Simulation summary

Crystal  Space group  Case  Method  Remark  Result
C54 TiSi2(001) / 7.7 O atoms per nm² / bcc Mo(110) junction  -  bottom-to-top sequence, commensurate at 4:11 surface unit cells, largest strain 2%, close-packed rows of consecutive crystals misoriented by 13°, indexed with a < b < c  r²SCAN + Landauer transport  this method missed its lab check on sharp joins of pure metals; an idealized interface; a lower structure may exist  specific resistance 3.39 fΩ m²; mean electron reflection probability (incident from the lower TiSi2) 60.5 %; mean electron reflection probability (incident from the upper Mo) 81.8 %; Landauer conductance per area 0.2100 ×10¹⁵ S/m²
InN  P63mc  IDB* inversion domain boundary on (10-10), n = 2×10²⁰ cm⁻³  LDA on r²SCAN geometries  not checked against measurements  fault energy 228 mJ/m²
the gas-phase reaction BH2F → BF + H2  -  -  RPBE//PBE0-D3(BJ)  not checked against measurements  reaction enthalpy at 298 K 199.5 kJ/mol
non-crystalline Si3N4 with 4.3 surface NH2 and 4.3 surface NH per square nanometer  -  reaction [C4H11N]* + MoO2Cl2 → [C4H11N]·MoO2Cl2 at a full inhibitor layer of butylamine (bound by BuNH2 → C4H11N*; 1.7 per nm²), cell footprint 1.16 nm², gas pressure set to 10 Pa  transition-state theory on HSE06-D3(BJ)//r²SCAN+rVV10  not checked against measurements; an unconfirmed saddle; its edge-sharing tetrahedra may be unusually reactive; one patch of a glass that a learned potential made; the slab has a lower form; with estimated vibrations  log10 of the net rate per site in s⁻¹, ignoring competing reactions (250 °C) 3.3; log10 of the net rate per site in s⁻¹, ignoring competing reactions (400 °C) 4.2; log10 of the net rate per site in s⁻¹, ignoring competing reactions (550 °C) 4.1
gallium zinc oxide (amorphous, 2 Ga per 1 Zn)  -  Zn atom (neighbours O at 1.93, 1.94, 1.98 and 2.06 Å; nearest metal Ga at 3.06 Å; 2.32 Å from the defect) at interstitial H (charge +1; as a hydroxyl; nearest metals Zn at 2.3 Å, Ga at 2.4 Å, Zn at 2.6 Å, Zn at 2.8 Å and Ga at 3.1 Å)  r²SCAN  such values missed their lab check; a learned potential made the glass  quadrupole coupling C_Q of ⁶⁷Zn -21.3 MHz; field-gradient asymmetry η 0.86
second transition state in the aqueous oxidation of the Si-Si bond of SiH(OSiH3)(SiH3)-SiH3 (a cluster model of silicon's native oxide) by HO2⁻  -  3 further explicit waters, etchant at 1 mol/L, multistep oxidation; at this point: Si-O forms, Si-Si breaks, O-O breaks and H transfer  B3LYP-D4/C-PCM  -  Si-Si distance (bond to the leaving group) 2.482 Å; magnitude of the imaginary frequency 301 cm-1
methyl-functionalized amorphous SiO2 (model of SiOCH) with 2.8 Si-CH3/nm² and 1.4 OH/nm²  -  reaction Mo(PhEt)2 → Mo(PhEt)* + PhEt (Mo(PhEt)2 = bis(ethylbenzene)molybdenum), cell footprint 1.45 nm², gas pressure set to 10 Pa  transition-state theory on ωB97M-V//r²SCAN+rVV10  r2SCAN+rVV10 missed its lab check on sticking probabilities; a higher saddle may lie on the way; a lower path may exist; an approximate top, which may be no true saddle; one patch of a glass that a learned potential made; the saddle covers only part of the step; the saddle may be that of another motion; the slab may have a lower form; with estimated vibrations  log10 of the net rate per site in s⁻¹, ignoring competing reactions (150 °C) -24.4; log10 of the net rate per site in s⁻¹, ignoring competing reactions (250 °C) -19.5; log10 of the net rate per site in s⁻¹, ignoring competing reactions (350 °C) -16.1; log10 of the net rate per site in s⁻¹, ignoring competing reactions (450 °C) -13.7
dangling bond on an N atom bonded to three Ga, near SiO2/polar-Al0.25Ga0.75N interfaces  -  SiO2 on N-face Al0.25Ga0.75N(000-1), 1.1 Å into Al0.25Ga0.75N from interface 2, Fermi energy at the Al0.25Ga0.75N valence band edge, with respect to H2 molecules  HISS  one site in one model; not checked against measurements  formation energy from the H-passivated site (charge 0) 2.41 eV; formation energy from the H-passivated site (charge -1) 4.81 eV
gas-phase ion-pair formation e⁻ + 1-C6H12 → CH3CH2CHCH2CHCH2⁺ + H⁻ + e⁻  -  parent molecule: 1-hexene  PBE0-D3(BJ)//ωB97X-D3(BJ)  not checked against measurements  thermochemical threshold energy at 0 K 10.12 eV
amorphous InGaZnO4 with an areal OH density of 6.9 groups/nm²  -  reaction O-H* + SiH3(NiPr2) → O-SiH3* + HNiPr2 (first ligand exchange), slab model with a 1.16 nm² lateral cell  rev-vdW-DF2//r²SCAN+rVV10  r2SCAN+rVV10 missed its lab check on barriers; a higher saddle may lie on the way; one patch of a glass that a learned potential made  activation barrier (from the adsorbed state) 0.44 eV; transition-state energy (relative to the separated reactants) -0.34 eV; overall barrier (largest rise from any state to a later one, desorption included) 0.44 eV
cristobalite-like GeSe2  I-42d  Cr incorporated on the Ge sublattice  DD-RSH-CAM  this method missed its lab check on levels  emission width at 300 K (hole capture at charge -2) 0.37 eV
AlN  P63mc  I2 stacking fault on (0001), under 3% compressive strain along the plane's normal, counting the work against that constant stress  LDA on r²SCAN geometries  not checked against measurements  fault energy 310 mJ/m²
bare W(110)  -  C atom (in C8H13Pt; bonded to 3 H and Pt) of reacted Pt(MeCp)Me3 (split into C8H13Pt (on W) and CH3 (on W)), coverage 0.88 per nm²  r²SCAN on r²SCAN+rVV10 geometries  other products may be lower  Bader charge of C (ground state) -0.16 e; Bader charge of C (with the core hole, counting its charge) -1.08 e; adsorbate's gain of Bader electrons with the core hole (which overstates the charge transfer) 0.81
S-doped InAs (F-43m, 5.6×10²⁰ cm⁻³, 3.12% of As sites substituted)  -  periodically repeated neutral impurity, at the pure host's r2SCAN+rVV10 lattice constants, SOC not included  TASK on r²SCAN geometries  the same calculation in HSE06 missed its lab check  rise of the absorption edge (undoped host with as many electrons in rigid bands) 1.381 eV; optical effective mass (undoped host with as many electrons in rigid bands) 0.263 m_e; unscreened plasma energy (undoped host with as many electrons in rigid bands) 1.71 eV
amorphous Al2O3 with 7.2 OH per nm²  -  full inhibitor layer of trimethoxy(phenyl)silane (bound by SiPh(OMe)3 + H* → SiC8H11O2* + CH4O), 1.11 nm² cell, 2.7 molecules per nm²  r²SCAN+rVV10  one patch of a glass that a learned potential made; sensitive to the site; the full layer is bonded otherwise than a lone molecule; the slab has a lower form  diameter of the widest opening once the most weakly held molecule is removed 3.9 Å; fraction of the surface covered by the molecules' van der Waals spheres 0.93; diameter of the widest opening 1.8 Å; mean height of the molecules' top atoms above the surface 6.5 Å
gas-phase dissociation GaMeF⁺ → GaMe⁺ + F  -  -  ωB97M-V//ωB97X-D3(BJ)  not checked against measurements  dissociation energy at 0 K 4.52 eV
isolated Ru⁰–Cs⁰ atom pair  -  lowest potential curve found, separated-atom asymptote set to zero  scalar-relativistic LDA  not checked against measurements  interaction energy (0.8 Å apart) 658.9 eV; interaction energy (0.9 Å apart) 417.5 eV; interaction energy (1 Å apart) 266.6 eV; interaction energy (1.1 Å apart) 169.3 eV; interaction energy (1.2 Å apart) 108.0 eV; interaction energy (1.3 Å apart) 68.79 eV
wurtzite GaN with Sr on 25% of the cation sites and Ge on 25% of the cation sites  -  stress-free, one quasi-random Ga24Sr12Ge12N48 cell, single domain  LDA  the same calculation in r2SCAN+rVV10 missed its lab check; the gap is narrow, which makes responses unsure  piezoelectric constant d33 6.0 pm/V; piezoelectric constant d31 -2.6 pm/V; piezoelectric constant d15 -3.8 pm/V; piezoelectric constant d33,f of a clamped film (along c) 3.98 pm/V
isolated He⁰–Mg⁰ atom pair  -  head-on impact, CM-frame energies, lowest electronic state obtained  scalar-relativistic MP2  not checked against measurements  distance of closest approach (at 1000 eV) 0.1528 Å; distance of closest approach (at 3000 eV) 0.0742 Å
Co(0001) with 7.1 Cl per nm² on its terrace  -  etch step *CoCl + *Cl → CoCl2(g) (the Co is an adatom, and takes Cl from the terrace), 0.84 nm² cell  rev-vdW-DF2//r²SCAN+rVV10  not checked against measurements; the product is barely a minimum  reaction energy (to the adsorbed products, before desorption) 0.09 eV
the gas-phase dissociative ionization e⁻ + AlCl2(dmp) → AlCl2⁺ + dmp + 2 e⁻  -  dmp: 3-dimethylaminopropyl  B2GP-PLYP-D3(BJ)//ωB97X-D3(BJ)  not checked against measurements  thermochemical threshold energy at 0 K 12.57 eV
dissociation of adsorbed SiCl2F into adsorbed SiClF and an adsorbed Cl atom on Si-terminated IrSi(011) (axes b < a < c)  -  -  rev-vdW-DF2  this method missed its lab check  activation barrier from the adsorbed reactant 0.01 eV
Ga-doped SiGe (F-43m, 7.3×10²⁰ cm⁻³, 3.12% of Ge sites substituted)  -  neutral dopants arranged periodically in an ordered alloy, fixed undoped r2SCAN cell, without spin-orbit interaction  LAK on r²SCAN geometries  the same calculation in HSE06 missed its lab check  optical effective mass of the holes 0.335 m_e; unscreened plasma energy 1.74 eV
AlOs  Pm-3m  interstitial B atom, B at the most stable site, with 2 Al and 4 Os neighbors, relative to α-rhombohedral boron  r²SCAN  not checked against measurements  solution energy (without zero-point energy) 1.02 eV
SiI3(ads) → SiI2(ads) + I(ads) on the Cu(111) surface  -  -  optB88-vdW//rev-vdW-DF2  not checked against measurements  reaction energy (each species adsorbed separately) -0.33 eV
CH2CHC(ads) → CH2(ads) + CHC(ads) on mixed-terminated (Co/Si) CoSi(100)  -  -  RPBE//rev-vdW-DF2  -  activation barrier from the adsorbed reactant 1.53 eV
ion-pair dissociation of gaseous Sn(OAc) into Sn⁺ and OAc⁻ by electron impact  -  -  PBE0-D3(BJ)//ωB97X-D3(BJ)  not checked against measurements  thermochemical threshold energy at 0 K 8.04 eV
4H-SiC  -  Be incorporated on the Si sublattice, at the h site of Si, total magnetic moment 1 μ_B for q = -1 and 0 μ_B for q = -2  r²SCAN  such values missed their lab check  effective phonon energy (charge -1, along the -1/-2 configuration coordinate) 50 meV; relaxation energy (charge -2, from the geometry of charge -1) 0.63 eV; Huang Rhys factor (charge -2, from the geometry of charge -1) 8.0; effective phonon energy (charge -2, along the -1/-2 configuration coordinate) 74 meV; emission width at 0 K (electron capture at charge -1) 0.52 eV
zinc-blende Ge0.5Si0.5  F-43m  Ni incorporated on the Si sublattice  HSE06  a further charge may be stable; a charge may not be stable; this method missed its lab check  lowest stable charge -2 e
amorphous 2:1:1 indium-gallium-zinc oxide  -  Ga atom (bonded to 5 O and 1 H; to 5 O without the defect; 2.05 Å from the defect) at interstitial H (charge -1; as H on metal; nearest metals Zn at 1.5 Å, Ga at 2.1 Å, In at 2.6 Å, In at 3.2 Å and Ga at 3.5 Å)  r²SCAN  such values missed their lab check; a learned potential made the glass; usually not the lowest form at this charge  quadrupole coupling C_Q of ⁷¹Ga 16.1 MHz; field-gradient asymmetry η 0.19
gaseous [W(OEt)5]2  -  -  PBE0-D3(BJ)  a ground state's spin is unsure  dipole moment 0.05 D; HOMO energy -4.64 eV; calculated HOMO-LUMO gap 3.29 eV; zero-point energy 1857.4 kJ/mol; standard entropy at 298 K 1109 J/(mol K); harmonic wavenumber of the strongest infrared band 1153 cm-1
substitutional Sn at the B site with an adjacent H adatom in a freestanding h-BN monolayer  -  -  HSE06  the conduction band edge is a weakly bound state; such values missed their lab check  transition level below conduction band (+1/0) 6.19 eV; transition level below conduction band (0/-1) 0.77 eV